L12 TaCo3, Mg-on-Ta substitution, 1 out of 8
functional: DFT (r2SCAN)
a: 3.597 Å
⟨dNN⟩ (dopant site, 12-fold coordination): 2.550 Å
volume change per atom: -0.285 %

Pb4Cd2Sn2AsTe7 (space group Cm), far pair
functional: DFT (PBEsol)
a: 17.48 Å
b lattice parameter: 8.748 Å
c-axis length: 12.60 Å
shortest As···As pair distance d_min: 7.679 Å